DD-RSH-CAM with spin-orbit coupling run on Mg10Zn10W6ON24Te (P3) finished: calculated E_g = 3.8 eV
r²SCAN run on AgGa2O3(OH) (Pmn21) finished: calculated E_g = 1.9 eV